DFT results

crystal; space group; system; functional; remark; theoretical minimum direct band gap [eV]
Zn2SO4; P2/c, #13; -; PBE0@PBE; -; 4.985
hafnium silicate; Cmmm, #65; -; SCAN; -; 2.426
In3Al2GaO6; -; two-dimensional structure; HSE06@PBE; -; 1.477
Zr2SSe3; P3m1, #156; -; DFT (LDA); doubtful: the gap is so narrow that the bands may be crossed or inverted; 0.813